Computed values

When a Ga atom (neighbours O at 1.83, 1.85, 1.90 and 1.90 Å; nearest metal Zn at 3.01 Å; 4.36 Å from the defect) at an O vacancy (charge +1; the missing O was bonded to 2 In, 1 Ga and 1 Zn; nearest metals In at 2.0 Å, Zn at 2.2 Å, Ga at 2.3 Å, In at 2.8 Å and Zn at 3.2 Å) in amorphous InGaZnO4 is calculated with LAK on r2SCAN geometries (remark: not checked against measurements; a learned potential made the glass; it may ionize in a larger cell; the isotropic part lacks core polarization; this form is never the stable one in HSE06), the isotropic ⁶⁹Ga hyperfine interaction A_iso is 132 MHz, the smallest-magnitude principal component of the ⁶⁹Ga HFC tensor is 128 MHz, the intermediate-magnitude principal value of the ⁶⁹Ga hyperfine tensor is 128 MHz and the principal value of A(⁶⁹Ga) with the largest magnitude is 140 MHz.

When a Ga atom (neighbours O at 1.88, 1.89, 1.90 and 2.10 Å; nearest metal Ga at 2.74 Å; 1.93 Å from the defect) with the most spin in its sphere at an O vacancy (charge +1; the missing O was bonded to 3 Ga and 1 Zn; nearest metals Ga at 1.6 Å, Ga at 1.9 Å, Zn at 2.6 Å, Ga at 2.8 Å and Ga at 3.6 Å) in amorphous GaZnO_x (Ga/Zn = 5/1) is calculated with r²SCAN (remark: not checked against measurements; a learned potential made the glass; this method's Ga and In couplings were 30 to 70% too small in two measured radicals; the isotropic part lacks core polarization; this form is never the stable one in HSE06), the isotropic ⁶⁹Ga hyperfine interaction A_iso is 995 MHz, the smallest-magnitude principal component of the ⁶⁹Ga HFC tensor is 940 MHz, the intermediate-magnitude principal value of the ⁶⁹Ga hyperfine tensor is 943 MHz and the principal value of A(⁶⁹Ga) with the largest magnitude is 1101 MHz.

We ran LAK on r2SCAN geometries on a Ga atom (neighbours O at 1.87, 1.93, 1.96, 1.96 and 2.19 Å; nearest metal Ga at 2.96 Å; 4.47 Å from the defect) at an O vacancy holding two H (charge +1; as one H on metal and a hydroxyl; the missing O was bonded to 3 Ga; nearest metals Ga at 1.9 Å, Ga at 1.9 Å, Ga at 2.5 Å, Ga at 3.3 Å and Ga at 3.5 Å) in amorphous Ga2O3 (remark: not checked against measurements; a learned potential made the glass; the isotropic part lacks core polarization; this form is never the stable one in HSE06) and found that its isotropic ⁶⁹Ga hyperfine interaction A_iso is 79.6 MHz, its smallest-magnitude principal component of the ⁶⁹Ga HFC tensor is 78.0 MHz, its intermediate-magnitude principal value of the ⁶⁹Ga hyperfine tensor is 78.4 MHz and its principal value of A(⁶⁹Ga) with the largest magnitude is 82.3 MHz.